[r2SCAN ΔSCF] InGaZnO4 (amorphous, low density, 5.24 g/cm³), metal atom (of those within 4 Å) whose 1s level changes most at an O vacancy (charge +2) (remark: not checked against measurements; a learned potential made the glass; some sites aren't minima in HSE06; some sites include a lasting rearrangement of the glass): scatter (1σ) of the core-level In 3d binding-energy shift (over 5 sites where that is In) = 0.36 eV